First-principles data

[r2SCAN meta-GGA] Th2C7 (space group P-3m1): D_calc = 7.77 g cm⁻³, E_compound − E_competing phases = 213 meV atom⁻¹, cohesive energy of the solid = 7.29 eV/atom, DOS at EF = 0.43 per eV per atom
[r2SCAN, for the best-conducting or the mean polarisation] ordered Mg1.5Cd1.5Ag6Al (space group R32): lowest plasmon energy for the most conductive or the average polarisation = 8.07 eV
[r2SCAN+U+rVV10] rubidium manganese vanadium bromide (Rb2MnVBr6) (space group P21/c): mean atomic volume = 29.4 A^3/atom
[DFT (PBEsol)] Mg-Hg compound Mg2Hg (space group P-62m): phonon-limited resistivity along the most conductive direction at 300 K = 9.48 μΩ-cm, maximum-to-minimum directional resistivity ratio = 1.05, ρph(77 K) from Ziman's resistivity formula = 1.86 μΩ-cm, temperature coefficient of the phonon-limited resistivity at 300 K = 0.35 % per K, electron momentum relaxation time at 300 K (Drude model) = 15.1 fs, PBEsol plasma energy = 5.75 eV
[r2SCAN+rVV10] CsBa2GeS4Cl (space group P21/c): E_form = -1.89 eV/atom
[r2SCAN+rVV10] Cd5SbTe4 (space group I-4m2): total magnetic moment per atom = 0.03 μ_B/atom
[r2SCAN+rVV10] thorium phosphide (ThP2) (space group Pnma): D_calc = 7.46 g cm⁻³, E_compound − E_competing phases = 24 meV atom⁻¹, cohesive energy of the solid = 5.76 eV/atom, DOS at EF = 0.12 per eV per atom
[r2SCAN+rVV10] Li-Sr-Cd compound Li2SrCd2 (space group I4/mmm): E_form = -0.19 eV/atom